1. MgNbCo2 (Fm-3m), (1 1 0) slab, 4.2 Å film: DFT-HSE06 workfunction 4.13 eV
2. Ca2RuH6 (Fm-3m), (1 1 1) slab, 12.3 Å film: r2SCAN+D3(BJ)-ATM surface energy γ 0.72 J/m2
3. Cd2Zn5S5Se2 (R3m), Sb_S (site 4 of 5), 1 in 15: DFT-PBEsol (remark: doubtful: the moment doesn't fit the electron count, so bands are partly filled on this k-mesh) total magnetic moment per cell 0.750 μ_B, max. atomic spin moment m_s 0.172 μ_B
4. CaIrO4 (C2/c): MACE-MPA-0 (machine-learned potential) frequency of the highest optical mode at Γ in the computed cell 684.8 cm⁻¹